Calculated properties

## clean Si(001)-(2×1) with rebonded SB steps, reaction SiH3CH3(g) → SiH2CH3* + H* (dissociative adsorption) at the two atoms of the upper terrace's last dimer (bare Si and bare Si), surface cell area 4.73 nm²
transition-state theory on r²SCAN+rVV10 results
remark: this method missed its lab check on barriers; the steps were kept buckled, though a level form with spins is lower in some methods
log10 r (r in s⁻¹ per free site), from the gas phase at 1 Torr and 400 °C: 2.9
log10 r (r in s⁻¹ per free site), from the gas phase at 1 Torr and 600 °C: 2.7
log10 r (r in s⁻¹ per free site), from the gas phase at 1 Torr and 800 °C: 2.6
log10 r (r in s⁻¹ per free site), from the gas phase at 1 Torr and 1000 °C: 2.6

## α-cristobalite SiO2(101) at a hydroxyl coverage of 4.9 nm⁻² (one OH per silanol Si), reaction O-Si(OEt)3* + H → O-Si(OEt)2(OCHMe)* + H2 (hydrogen abstraction by a radical; following O-H* + Si(OEt)4 → O-Si(OEt)3* + EtOH; the grafted Si is bonded to one O of the surface), 1.63 nm² surface cell
transition-state theory on RPBE//r²SCAN+rVV10 results
remark: not checked against measurements
log10 of the barrier-crossing rate in s⁻¹ per vacant site from the gas phase at 100 °C and 1 Torr: 4.9
log10 of the barrier-crossing rate in s⁻¹ per vacant site from the gas phase at 200 °C and 1 Torr: 5.1
log10 of the barrier-crossing rate in s⁻¹ per vacant site from the gas phase at 300 °C and 1 Torr: 5.2
log10 of the barrier-crossing rate in s⁻¹ per vacant site from the gas phase at 400 °C and 1 Torr: 5.3

## clean silicon (001) surface with a 2×1 reconstruction, reaction C2H2(g) → C2H2* (addition to dangling bonds; one C atom bonds to each site) at neighbouring atoms of two dimers in one row (bare Ge and bare Ge), surface cell area 2.36 nm²
transition-state theory on r²SCAN+rVV10 results
remark: this method missed its lab check on barriers; a state with two lone dangling bonds may have a lower, spin-polarized form
log10 r (r in s⁻¹ per free site), from the gas phase at 1 Torr and 400 °C: 4.8
log10 r (r in s⁻¹ per free site), from the gas phase at 1 Torr and 600 °C: 4.4
log10 r (r in s⁻¹ per free site), from the gas phase at 1 Torr and 800 °C: 4.1
log10 r (r in s⁻¹ per free site), from the gas phase at 1 Torr and 1000 °C: 3.9
log10 of the rate constant in s⁻¹ from the adsorbed state at 400 °C: 10.4
log10 of the rate constant in s⁻¹ from the adsorbed state at 600 °C: 10.8